DFT results

1. orthorhombic Fr$_{2}$NaAlP$_{2}$ in Ibam: r2SCAN+rVV10 shifted to the HSE06 gap RI at 589 nm (along a) 2.98, refractive index for 589 nm light polarised parallel to the b-axis 2.86, RI at 589 nm (along c) 3.03
2. Na2ScCrF8 in Cmmm: r2SCAN+U energy above hull (E$_{hull}$) 41 meV/atom, density ρ 3.12 g/cm^3
3. RbU(PO4)2 in P-3m1: r2SCAN+U electron effective mass in the ab plane 2.7 mₑ
4. V3CrCo12 in P4/mmm: r2SCAN NN V–Co separation 2.47 angstrom, first-neighbor distance r(Co–Co) 2.48 angstrom, NN Cr–Co separation 2.48 angstrom